Calculated properties

La3GeSeS (space group C2, #5) / LDA / calculated E_g 0.00 eV